Calculations on oxygen vacancy (V_O) close to the interface between amorphous HfO2 and amorphous Al2O3 (d = 3.0 Å from interface 2 into a-HfO2, local coordination 2 × Hf) with TASK (remark: one site in one model; shallow levels aren't counted; a lower structure may be missing) yield a preferred charge state for a Fermi level at the valence band top of amorphous HfO2 of 2 e and an equilibrium charge state at EF = EC in a-HfO2 of 0.00 e. With hybrid DFT (HSE06), we obtain for interstitial H near the interface of amorphous HfO2 on amorphous SiO2 (4.0 Å into the amorphous SiO2 from interface 2, bonded to 1 O at charge +1, bonded to 1 Si at charge -1) (remark: one site in one model; shallow levels aren't counted; includes a wider rearrangement of the stack; its depth differs with its charge) a preferred charge state for a Fermi level at the valence band top of amorphous HfO2 of 1 e and an equilibrium charge state at EF = EC in a-HfO2 of -1 e.